DFT results

| Formula | Space group | Case | Method | Remark | Result | experimental value |
|---|---|---|---|---|---|---|
| ordered V3Te0.5Se0.5 | P3 | - | r²SCAN | - | unit cell dimension a 6.786 angstrom; unit cell dimension c 8.308 angstrom; theoretical density 7.701 g/cm3; nearest-neighbor distance averaged over all atoms 2.457 angstrom; shortest center-to-vertex distance in the V coordination polyhedron 2.374 angstrom; longest V–neighbour distance in the first coordination sphere 3.065 angstrom | - |
| Ta2Mo5 | R-3m | +2% biaxial strain in the (10-10) plane | r²SCAN | - | electronic density of states near the Fermi level (within about 0.2 eV) 0.440 states/eV per atom; strain-induced change in total energy 15.20 meV/atom; average in-plane stress (σ_xx + σ_yy)/2 (tensile > 0) 7.630 GPa | - |
| Sr4Hf3O10 | I4/mmm | -1% biaxial strain in the (110) plane | GGA-PBEsol | - | electron effective mass m* 0.48 m_0 | - |
| MnFe2In3 | P4/mmm | - | GGA-PBEsol | not the ground state; without LO-TO splitting | highest-frequency Γ mode without LO–TO splitting 224 cm^-1 | - |
| C10H10Fe | P2_1/c | at 2 GPa | rVV10 | - | lowest optical-branch frequency at the BZ center (negative for an imaginary mode) 60.40 cm^-1 | - |
| GaSb | Pa-3 | -0.8% biaxial strain in the (111) plane | r²SCAN | - | unit cell dimension a 7.484 angstrom; theoretical density 6.069 g/cm3; nearest-neighbor distance averaged over all atoms 2.626 angstrom; shortest center-to-vertex distance in the Ga coordination polyhedron 2.625 angstrom; longest Ga–neighbour distance in the first coordination sphere 2.703 angstrom; perpendicular strain ε_⊥ along the (111) normal 0.428 % | unstrained GaSb (sphalerite, F-43m): density = 5.619 g/cm³ |
| Pd8Sn2Bi | C2/m | -0.8% uniaxial strain along [100] | r²SCAN | - | calculated E_gap 0.00 eV | - |
| La2Cd2Ge | Cmcm | -1.5% uniaxial strain along [100] | GGA-PBEsol | - | electronic density of states near the Fermi level (within about 0.2 eV) 0.942 states/eV per atom; strain-induced change in total energy 1.368 meV/atom; uniaxial normal stress (compression negative) -0.903 GPa | - |
| Ag2S3 | R-3m | at 5 GPa | HSE06+D3(BJ) | - | V/N 16.1 Å³ per atom | - |
| NbVO5 | P4/nmm | - | MS1 | - | calculated E_gap 2.04 eV | - |
| VCuAl | P4/nmm | - | PET-OMAD-S (machine-learned potential) | without LO-TO splitting | highest-frequency Γ mode without LO–TO splitting 322 cm^-1 | - |
| ordered AgIn0.5Ga0.5Se0.5Te1.5 | P1 | P1 order with 50% unlike pairs | HSE | doubtful: it includes the strain energy of another functional's geometry | energy difference ΔE with respect to the P1 arrangement having 67% dissimilar-atom pairs 43.94 meV/atom | - |
| Rh2CoNiAl4 | P4mm | - | HSE12 | - | electronic density of states near the Fermi level (within about 0.2 eV) 0.145 states/eV per atom; degree of spin polarisation around E_F -9.61 %; largest local spin magnetic moment μ_spin 1.489 Bohr magnetons | - |
| VSiC2 | P3m1 | -1% uniaxial strain along [11-20] | MACE-MPA-0 (machine-learned potential) | - | strain-induced change in total energy 0.790 meV/atom; uniaxial normal stress (compression negative) -2.272 GPa | - |
| NpCuAsO | P4/nmm | - | rMS-RPBEl | - | magnetic moment 0.77 μ_B/atom | - |
| KHg2F5 | Immm | - | HSE | doubtful: it includes the strain energy of another functional's geometry | formation energy -1.82 eV/atom | - |
| BaIn2 | P6/mmm | - | SG4 | - | single-crystal elastic constant C13 25.21 GPa; single-crystal elastic constant C33 23.97 GPa; single-crystal elastic constant C44 29.96 GPa; VRH Poisson's ratio 0.221; v_L (polycrystal) 3.006 km s⁻¹; shear sound speed (polycrystalline) 1.800 km s⁻¹ | - |
| ordered Co2Si0.5Ge0.5 | Pmn2_1 | - | r²SCAN | - | magnetic moment 0.53 μ_B/atom | - |
| Ir8Ni3 | C2/m | - | PET-OMat-S (machine-learned potential) | without LO-TO splitting | highest-frequency Γ mode without LO–TO splitting 212 cm^-1 | - |
| EuCuSF | P4/nmm | +2% uniaxial strain along [001] | TASK | - | magnetic moment 1.75 μ_B/atom | - |
| hexagonal Ge2Bi2Te5 | P-3m1 | -0.8% biaxial strain in the (0001) plane | rev-vdW-DF2 | - | calculated E_gap 0.57 eV | - |
| GaAs5Se6Te3 | P3m1 | +3% biaxial strain in the (0001) plane | GW (G0W0 from HSE06) | doubtful: the result may have an error that comes from the set-up or the analysis | calculated E_gap 0.56 eV | - |
| AcCd2BiO6 | R3 | -1.2% biaxial strain in the (0001) plane | mBJ | - | electron effective mass m* 0.44 m_0 | - |
| LaYNi4Ga2 | P-6m2 | +1.2% biaxial strain in the (0001) plane | GGA-PBEsol | - | calculated E_gap 0.00 eV | - |